Formula & Space group & Theory & Number of electrons in occupied 2p states per O atom & O 2p-band center vs. VBM (occupied states) [eV] & Number of electrons in occupied 2p states per N atom & N 2p-band center vs. VBM (occupied states) [eV] \\
\hline
C30H28B2N2O4 & P-1 & r²SCAN+rVV10 & 4.7 & -3.90 & 3.5 & -5.69 \\